Calculated properties

- In8As7P (F-43m), holes: HSE06 + SOC highest power factor over relaxation time (with a coefficient of at least 100 microvolt per K, 300 K) 5.4 ×10¹⁰ W/(m K² s), highest power factor over relaxation time (with a coefficient of at least 100 microvolt per K, 600 K) 24 ×10¹⁰ W/(m K² s)